{"compound": "YNb", "space_group": "R-3m", "method": "PET-OMAD-S (machine-learned potential)", "E − E(P-6m2) [meV per atom]": 2.92}